First-principles data

According to r²SCAN, AlHf₄S₈ (F4̄3m, cubic) has a mean Bader basin volume (Al) of 5.8 Å³, a mean Bader basin volume (Hf) of 12.8 Å³ and a mean Bader basin volume (S) of 26.8 Å³. According to HSE06, Hf₃PTe₃ (I4₁32, cubic) has a calculated band gap of 0.08 eV. At the r²SCAN level, K₂ThF₆ (Immm, orthorhombic) shows a mean Bader charge (K) of 0.90 e, a mean Bader charge (Th) of 3.01 e and a mean Bader charge (F) of -0.80 e. According to r²SCAN, Ce2CuSbS5 (Ima2) has a sizes of spin moments (with spin-orbit coupling, Ce) of 0.98 μB. According to r²SCAN, Sr₃LaPt₈ (R3m, rhombohedral) has a states at the Fermi level of 0.88 per eV per atom. According to r²SCAN, K₃InNp₂O₉ (P3̄m1, trigonal) has a net moment of 0.00 μB/atom. According to r2SCAN+rVV10, BaAg₂BiP (P4/nmm, tetragonal) has a mean Bader charge (Ba) of 1.33 e, a mean Bader charge (Ag) of -0.10 e, a mean Bader charge (Bi) of -0.21 e and a mean Bader charge (P) of -0.92 e. At the r²SCAN level, La4RuPd3 (Pmm2) shows an interband ε2 (3 eV) of 13 and an interband ε2 (5 eV) of 7.8. According to r2SCAN+rVV10, BaHgSiS4 (Ama2) has a calculated band gap of 2.52 eV. At the r2SCAN+U level, Sr₂FePdO₆ (R3̄, rhombohedral) shows a states at the Fermi level of 0.45 per eV per atom. At the r²SCAN level, Sc2Fe3Co (P63/mmc) shows a unscreened plasma energy of free electrons of 2.90 eV, a least unscreened plasma energy over polarisations of 2.83 eV, a lowest plasmon of 8.92 eV, a plasmonic quality −ε1/ε2 at 633 nm of 0.26, a sunlight absorbed by an opaque piece of 40 % and a daylight through a 10 nm film of 24 %. According to r2SCAN+rVV10, C₁₄H₁₇NO₂ (P2₁, monoclinic) has a mean electron mass of 13.00 m_e. At the r2SCAN+U level, FeSe₄O₁₀ (Pnc2, orthorhombic) shows an energy above hull of 98 meV/atom and a density of 4.18 g/cm³. At the r²SCAN level, pyrargyrite (silver thioantimonite) (R3c, rhombohedral) shows a mean Bader charge (Ag) of 0.40 e, a mean Bader charge (Sb) of 1.14 e and a mean Bader charge (S) of -0.78 e. At the r²SCAN level, ScCoGa₅ (P4/mmm, tetragonal) shows an absorption of a small sphere in water (400 to 700 nm) of 9.3 μm²/μm³ and an absorption of a small sphere in water (700 to 1350 nm) of 5.3 μm²/μm³. At the r²SCAN level, Hf₂SnSb₃ (P4̄m2, tetragonal) shows an interband ε2 (3 eV) of 20 and an interband ε2 (5 eV) of 13.